We ran r²SCAN on interstitial C at the coincidence interface of B20 CoSi(001) with N-terminated TiN(111) (most stable site, one solute atom per 1.15 nm², matched at 6:15 surface cells, rotated by 0°, TiN strained by 1.5% and -2.4%) (remark: an idealized interface, with no sites tried inside the TiN; may not be fully relaxed; the host has moments that may be an artifact; the interface was relaxed in a higher electronic state) and found that its closest C-N separation at the solute atom is 1.40 angstrom, its closest C-Si separation at the solute atom is 1.84 angstrom, its Bader charge on the C solute atom is -1.15 e and its V_Voronoi of the C solute is 8.6 Å3.

When C-segregated Ir(111)/TiN(001) coincidence interface (most stable site, one solute atom per 1.02 nm², matched at 16:11 surface cells, rotated by 4.3°, TiN strained by 3.6% and 0.3%) is calculated with r²SCAN (remark: an idealized interface, with no sites tried inside the TiN), the closest C-N separation at the solute atom is 1.35 angstrom, the Bader charge on the C solute atom is 0.01 e and the V_Voronoi of the C solute is 8.6 Å3.